Computed values

Within HISS, N_O point defect close to the interface of amorphous HfO₂ on amorphous InGaZn₄O₇ (6.7 angstroms inside the InGaZn₄O₇ (amorphous) from interface 1) (remark: one site in one model; one charge is only metastable; the glass itself may hold the carrier; includes a wider rearrangement of the stack; an unsure charge correction; its depth differs with its charge; the same calculation in HSE06 missed its lab check) is found to have an ε(+4/+3) − E_VBM, a-InGaZn₄O₇ of 3.91 eV.